Simulation summary

Q: What does PBEsol+D3(BJ) give for Cu2 La1 Na1 Sb2 (space group No. 164)?
A: The computed band gap is 0.00 eV.

Task: estimate the HSEsol result for GePb8C3 (space group P3m1) (+1% biaxial strain in the (0001) plane).
Answer: computed band gap 0.00 eV

Task: estimate the HSE06 result for LiMgFeO3 (space group Imm2).
Answer: computed band gap 3.42 eV

Task: estimate the SG4 result for N5 Ti1 V2 Zr2 (space group No. 160) (uniaxial [0001] strain of +0.75%).
Answer: computed band gap 0.00 eV

Task: estimate the HSE06 result for Ca1 F1 O1 (space group No. 12) (+3.6% biaxial (001) strain at constant perpendicular cell length).
Answer: computed band gap 5.55 eV

Task: estimate the HSE06 result for Cu1 Rh1 Se4 Sn1 (space group No. 74).
Answer: computed band gap 0.80 eV

Task: estimate the r2SCAN result for Cu1 O2 Zn1 (space group No. 156) (uniaxial [1-100] strain of -1%).
Answer: computed band gap 0.00 eV

Task: estimate the r2SCAN+SOC result for Cs1 Po1 (space group No. 55) ((001) in-plane biaxial strain of +3%).
Answer: computed band gap 0.56 eV

Task: estimate the HSE06+D3(BJ) result for Hf1 Pt2 Se3 Te3 (space group No. 157).
Answer: computed band gap 0.87 eV

Task: estimate the HSE06 result for C3 Cr2 Ta4 (space group No. 156).
Answer: computed band gap 0.00 eV

Experimentally, unstrained As2Te3 (C2/m) has a band gap of 1.0 eV (298 K).
Q: What does HSEsol give for alpha-As2Te3 (space group C2/m) (+3% uniaxial strain along [001])?
A: The computed band gap is 0.73 eV.

Q: What does rMS-RPBEl give for Pd7Au2 (space group P-31m)?
A: The computed band gap is 0.00 eV.